Simulation summary

HSE06 hybrid DFT gives CaPbHfTiO$_{6}$ [#6] (remark: doubtful: it includes the strain energy of another functional's geometry) an energy of mixing from CaPbTi2O6 and CaPbHf2O6 in the Pmm2 structure of 9.859 meV/atom.